DFT results

According to PBEsol on HSE06 geometries, a defect pair of a substitutional F impurity at the O site and a substitutional N impurity at the O site in cubic yttrium sesquioxide (charge -1, spin 1/2, about C1 symmetry, nucleus: O with 4 Y at 2.21 to 2.30 Å, 4.56 Å from the atom with the most spin) (remark: this charge is never the stable one; the sign means little, as η is near 1) has an e²qQ/h for ¹⁷O of 1.08 MHz.